Formula	Space group	Theory	Remark	Energy of formation [eV per atom]
GaCu4Hf	F-43m	DFT (LDA)	-	-0.15
HgCu2GeSe2Te2	Fmm2	DFT (r2SCAN)	-	-0.21
ScRb3Cl6	R-3	DFT (r2SCAN)	-	-2.37
GaIrBe4	F-43m	MS2	doubtful: it includes the strain energy of another functional's geometry	-0.42
ScY2MgAs	P4/mmm	SevenNet-0 (machine-learned potential)	-	-0.38
PtNi5Sn2	I4/mmm	hybrid DFT (HSE06)	doubtful: it includes the strain energy of another functional's geometry	-0.24
ordered AgZnAl0.5Ga0.5Se3	P1	PET-MAD-S 1.6 (machine-learned potential)	-	-0.70
YAg2KCl6	R-3	PET-MAD-S 1.6 (machine-learned potential)	-	-1.79